Simulation summary

Compound & System & Method & Remark & log10 of the equilibrium fractional coverage by the intact molecule at 250 °C, ignoring reactions \\
\hline
bare Cu(111) & tricarbonyl(trimethylenemethane)ruthenium adsorbed on a full inhibitor layer of butanethiol (bound by BuSH → C4H9S* + ½ H2; 6.1 per nm²), 1.48 nm² cell, gas at 10 Pa & transition-state theory on optB88-vdW//r2SCAN+rVV10 & not checked against measurements; with estimated vibrations & -10.3 \\